Computed values

PbHgSSe [P3m1] was studied in PET-OMat-S (machine-learned potential), where its arithmetic mean of the Voigt and Reuss shear moduli equals 14.35 GPa, its Hill-averaged Young's modulus equals 38.47 GPa, its elastic tensor component C11 equals 63.63 GPa, its elastic tensor component C12 equals 28.98 GPa, its elastic tensor component C13 equals 30.29 GPa and its elastic tensor component C33 equals 56.32 GPa.
Within MACE-MPA-0+D3(BJ) (machine-learned potential), rhombohedral Sb4Se3 [No. 166] is found to have an arithmetic mean of the Voigt and Reuss shear moduli of 17.72 GPa, a Hill-averaged Young's modulus of 46.78 GPa, an elastic tensor component C11 of 75.19 GPa, an elastic tensor component C12 of 31.09 GPa, an elastic tensor component C13 of 33.64 GPa and an elastic tensor component C33 of 50.43 GPa.
Within SevenNet-0+D3(BJ) (machine-learned potential), monoclinic LuSbI6 [No. 5] is found to have an arithmetic mean of the Voigt and Reuss shear moduli of 5.90 GPa, a Hill-averaged Young's modulus of 15.20 GPa and a ν (Hill average) of 0.287.
Within N12, GaAl3P2Bi2 [R3m] is found to have an arithmetic mean of the Voigt and Reuss shear moduli of 29.07 GPa, a Hill-averaged Young's modulus of 74.42 GPa, an elastic tensor component C11 of 96.34 GPa, an elastic tensor component C12 of 39.26 GPa, an elastic tensor component C13 of 30.45 GPa and an elastic tensor component C33 of 115.1 GPa.
trigonal Al3P2As [No. 156] was studied in GFN1-xTB (tight binding), where its arithmetic mean of the Voigt and Reuss shear moduli equals 34.44 GPa, its Hill-averaged Young's modulus equals 88.65 GPa, its elastic tensor component C11 equals 123.4 GPa, its elastic tensor component C12 equals 46.51 GPa, its elastic tensor component C13 equals 38.39 GPa and its elastic tensor component C33 equals 131.3 GPa.
CdIn2SnAs4 [I-42m] was studied in rev-vdW-DF2, where its arithmetic mean of the Voigt and Reuss shear moduli equals 22.58 GPa, its Hill-averaged Young's modulus equals 58.60 GPa, its elastic tensor component C11 equals 67.95 GPa, its elastic tensor component C12 equals 38.70 GPa, its elastic tensor component C13 equals 38.43 GPa and its elastic tensor component C33 equals 66.99 GPa.
Within GGA-PBEsol, rhombohedral Ba2AgO2F [No. 166] is found to have an arithmetic mean of the Voigt and Reuss shear moduli of 12.86 GPa, a Hill-averaged Young's modulus of 35.55 GPa, an elastic tensor component C11 of 78.33 GPa, an elastic tensor component C12 of 51.33 GPa and an elastic tensor component C13 of 38.74 GPa.
ZrCdZn2 [F-43m] was studied in PET-OMAD-S (machine-learned potential), where its arithmetic mean of the Voigt and Reuss shear moduli equals 18.14 GPa, its Hill-averaged Young's modulus equals 51.22 GPa, its elastic tensor component C11 equals 109.3 GPa, its elastic tensor component C12 equals 90.67 GPa, its elastic tensor component C44 equals 28.30 GPa and its ν (Hill average) equals 0.412.
Within PET-OMat-S (machine-learned potential), tetragonal Ta2Cr [No. 129] is found to have an arithmetic mean of the Voigt and Reuss shear moduli of 34.84 GPa, a Hill-averaged Young's modulus of 98.72 GPa, an elastic tensor component C11 of 265.1 GPa, an elastic tensor component C12 of 174.7 GPa, an elastic tensor component C13 of 169.4 GPa and an elastic tensor component C33 of 230.2 GPa.
Within GFN1-xTB (tight binding), rhombohedral ordered Ga0.6Al0.4P0.2As0.8 [No. 160] is found to have an arithmetic mean of the Voigt and Reuss shear moduli of 30.95 GPa, a Hill-averaged Young's modulus of 79.73 GPa, an elastic tensor component C11 of 110.4 GPa, an elastic tensor component C12 of 42.45 GPa, an elastic tensor component C13 of 35.68 GPa and an elastic tensor component C33 of 116.4 GPa.
Within GGA-PBEsol, monoclinic LuFCl2 [No. 15] is found to have an arithmetic mean of the Voigt and Reuss shear moduli of 25.29 GPa, a Hill-averaged Young's modulus of 67.43 GPa, a ν (Hill average) of 0.333, a longitudinal sound speed in the polycrystalline material of 4.186 km s⁻¹ and a vt (polycrystal) of 2.095 km s⁻¹.
Within MACE-MPA-0+D3(BJ) (machine-learned potential), SrRuTeO6 [P312] is found to have an arithmetic mean of the Voigt and Reuss shear moduli of 38.58 GPa, a Hill-averaged Young's modulus of 100.8 GPa, an elastic tensor component C11 of 180.9 GPa, an elastic tensor component C12 of 92.98 GPa, an elastic tensor component C13 of 50.05 GPa and an elastic tensor component C33 of 95.78 GPa.
Within PET-OMAD-S (machine-learned potential), cubic YSn3Sb4 [No. 221] is found to have an arithmetic mean of the Voigt and Reuss shear moduli of 18.29 GPa, a Hill-averaged Young's modulus of 49.21 GPa, a highest phonon frequency at q = 0 for the cell used in the calculation of 170.3 cm^-1 and a ν (Hill average) of 0.345.
monoclinic CsRb3Au2HCl [No. 6] was studied in PET-OMat-S (machine-learned potential), where its arithmetic mean of the Voigt and Reuss shear moduli equals 5.43 GPa, its Hill-averaged Young's modulus equals 13.78 GPa, its highest phonon frequency at q = 0 for the cell used in the calculation equals 461.9 cm^-1, its ΔH_mix relative to Cs4Au2HCl (P2/m) and Rb4Au2HCl (P2/m) equals 0.961 meV atom⁻¹, its ν (Hill average) equals 0.268 and its longitudinal sound speed in the polycrystalline material equals 2.019 km s⁻¹.
Within PET-OMat-S+D3(BJ) (machine-learned potential), monoclinic ordered Al0.5In1.5S3 [No. 8] is found to have an arithmetic mean of the Voigt and Reuss shear moduli of 12.49 GPa, a Hill-averaged Young's modulus of 31.59 GPa, a highest phonon frequency at q = 0 for the cell used in the calculation of 486.8 cm^-1, a ΔH_mix relative to In2S3 (I41md) and Al2S3 (I41md) of -3.336 meV atom⁻¹, a ν (Hill average) of 0.264 and a longitudinal sound speed in the polycrystalline material of 3.414 km s⁻¹.
Within r²SCAN, orthorhombic Ti2Si3C5 [No. 44] is found to have an arithmetic mean of the Voigt and Reuss shear moduli of 104.2 GPa, a Hill-averaged Young's modulus of 265.9 GPa, a ν (Hill average) of 0.276, a longitudinal sound speed in the polycrystalline material of 9.816 km s⁻¹ and a vt (polycrystal) of 5.457 km s⁻¹.
Within MACE-MPA-0 (machine-learned potential), tetragonal YInOSe2 [No. 129] is found to have an arithmetic mean of the Voigt and Reuss shear moduli of 30.98 GPa, a Hill-averaged Young's modulus of 80.58 GPa, an elastic tensor component C11 of 118.9 GPa, an elastic tensor component C12 of 38.84 GPa, an elastic tensor component C13 of 50.87 GPa and an elastic tensor component C33 of 88.95 GPa.
Within vdW-DF3-opt1, cubic Ba3MgSe4 [No. 221] is found to have an arithmetic mean of the Voigt and Reuss shear moduli of 23.48 GPa, a Hill-averaged Young's modulus of 59.61 GPa, a ν (Hill average) of 0.269, a longitudinal sound speed in the polycrystalline material of 3.952 km s⁻¹, a vt (polycrystal) of 2.221 km s⁻¹ and a θD from the mean sound velocity of 229.9 K.
orthorhombic In2HfO5 [No. 63] was studied in PET-OMAD-S (machine-learned potential), where its arithmetic mean of the Voigt and Reuss shear moduli equals 50.89 GPa, its Hill-averaged Young's modulus equals 137.7 GPa, its ν (Hill average) equals 0.353, its longitudinal sound speed in the polycrystalline material equals 5.608 km s⁻¹, its vt (polycrystal) equals 2.673 km s⁻¹ and its θD from the mean sound velocity equals 369.4 K.
monoclinic MnFeAuC [No. 10] was studied in PET-OMat-S (machine-learned potential), where its arithmetic mean of the Voigt and Reuss shear moduli equals 64.55 GPa, its Hill-averaged Young's modulus equals 172.0 GPa, its highest phonon frequency at q = 0 for the cell used in the calculation equals 687.5 cm^-1, its ΔH_mix relative to Mn2AuC (R-3m) and Fe2AuC (R-3m) equals -4.277 meV atom⁻¹, its ν (Hill average) equals 0.332 and its longitudinal sound speed in the polycrystalline material equals 4.773 km s⁻¹.
Within PET-MAD-S 1.6 (machine-learned potential), Hg2MgSTe2 [Cm] is found to have an arithmetic mean of the Voigt and Reuss shear moduli of 12.99 GPa, a Hill-averaged Young's modulus of 35.32 GPa, a ν (Hill average) of 0.360, a longitudinal sound speed in the polycrystalline material of 3.071 km s⁻¹, a vt (polycrystal) of 1.438 km s⁻¹ and a θD from the mean sound velocity of 152.8 K.
Within MACE-MPA-0 (machine-learned potential), orthorhombic ordered Hf0.5Ti0.5Mo3 [No. 65] is found to have an arithmetic mean of the Voigt and Reuss shear moduli of 78.82 GPa, a Hill-averaged Young's modulus of 212.9 GPa, a ν (Hill average) of 0.351, a longitudinal sound speed in the polycrystalline material of 5.814 km s⁻¹, a vt (polycrystal) of 2.788 km s⁻¹ and a θD from the mean sound velocity of 367.2 K.
Within GGA-PBEsol, InGa2B2As5 [R3m] is found to have an arithmetic mean of the Voigt and Reuss shear moduli of 45.01 GPa, a Hill-averaged Young's modulus of 113.5 GPa, an elastic tensor component C11 of 129.0 GPa, an elastic tensor component C12 of 49.30 GPa, an elastic tensor component C13 of 42.08 GPa and an elastic tensor component C33 of 193.0 GPa.
orthorhombic MoGeSi [No. 22] was studied in SevenNet-l3i5 (machine-learned potential), where its arithmetic mean of the Voigt and Reuss shear moduli equals 62.51 GPa, its Hill-averaged Young's modulus equals 167.1 GPa, its ν (Hill average) equals 0.336, its longitudinal sound speed in the polycrystalline material equals 5.840 km s⁻¹, its vt (polycrystal) equals 2.900 km s⁻¹ and its θD from the mean sound velocity equals 396.1 K.
Within SevenNet-l3i5 (machine-learned potential), Co4Ti3Fe [Im-3m] is found to have an arithmetic mean of the Voigt and Reuss shear moduli of 32.70 GPa, a Hill-averaged Young's modulus of 92.17 GPa, an elastic tensor component C11 of 192.4 GPa, an elastic tensor component C12 of 157.6 GPa, an elastic tensor component C44 of 49.83 GPa and a ν (Hill average) of 0.409.
orthorhombic Cs3TaS2Se2 [No. 42] was studied in GGA-PBEsol, where its arithmetic mean of the Voigt and Reuss shear moduli equals 5.93 GPa, its Hill-averaged Young's modulus equals 15.80 GPa, its ν (Hill average) equals 0.331, its longitudinal sound speed in the polycrystalline material equals 2.304 km s⁻¹ and its vt (polycrystal) equals 1.157 km s⁻¹.
Within SevenNet-0 (machine-learned potential), rhombohedral Zr2V2W3 [No. 166] is found to have an arithmetic mean of the Voigt and Reuss shear moduli of 22.94 GPa, a Hill-averaged Young's modulus of 66.20 GPa, an elastic tensor component C11 of 226.0 GPa, an elastic tensor component C12 of 172.4 GPa, an elastic tensor component C13 of 174.8 GPa and an elastic tensor component C33 of 257.8 GPa.
Within rev-vdW-DF2, rhombohedral CaAs2S4 [No. 166] is found to have an arithmetic mean of the Voigt and Reuss shear moduli of 27.09 GPa, a Hill-averaged Young's modulus of 66.90 GPa, an elastic tensor component C11 of 106.2 GPa, an elastic tensor component C12 of 33.82 GPa and an elastic tensor component C13 of 21.34 GPa.
TiCuZnGa [Pmmm] was studied in PET-OMat-S (machine-learned potential), where its arithmetic mean of the Voigt and Reuss shear moduli equals 48.19 GPa, its Hill-averaged Young's modulus equals 126.6 GPa, its ν (Hill average) equals 0.314, its longitudinal sound speed in the polycrystalline material equals 5.022 km s⁻¹, its vt (polycrystal) equals 2.618 km s⁻¹ and its θD from the mean sound velocity equals 357.2 K.
Within PET-OMat-S (machine-learned potential), monoclinic ordered CaMnRhAs0.5P1.5 [No. 5] is found to have an arithmetic mean of the Voigt and Reuss shear moduli of 58.54 GPa, a Hill-averaged Young's modulus of 140.1 GPa, a highest phonon frequency at q = 0 for the cell used in the calculation of 396.5 cm^-1, a ΔH_mix relative to CaMnRhP2 (I-4m2) and CaMnRhAs2 (I-4m2) of 3.925 meV atom⁻¹, a ν (Hill average) of 0.197 and a longitudinal sound speed in the polycrystalline material of 5.175 km s⁻¹.
orthorhombic ordered Sr0.25Ca0.75Te0.25S0.75 [No. 38] was studied in PET-MAD-S 1.6 (machine-learned potential), where its arithmetic mean of the Voigt and Reuss shear moduli equals 34.02 GPa, its Hill-averaged Young's modulus equals 83.64 GPa, its highest phonon frequency at q = 0 for the cell used in the calculation equals 264.7 cm^-1, its ΔH_mix relative to SrCa3S4 (Cmmm) and SrCa3Te4 (Cmmm) equals 56.70 meV atom⁻¹, its ν (Hill average) equals 0.229 and its longitudinal sound speed in the polycrystalline material equals 5.358 km s⁻¹.
Within vdW-DF-cx, hexagonal NaAgLiSb [No. 186] is found to have an arithmetic mean of the Voigt and Reuss shear moduli of 19.94 GPa, a Hill-averaged Young's modulus of 50.50 GPa, a highest phonon frequency at q = 0 for the cell used in the calculation of 349.5 cm^-1, a ν (Hill average) of 0.266, a longitudinal sound speed in the polycrystalline material of 3.580 km s⁻¹ and a vt (polycrystal) of 2.021 km s⁻¹.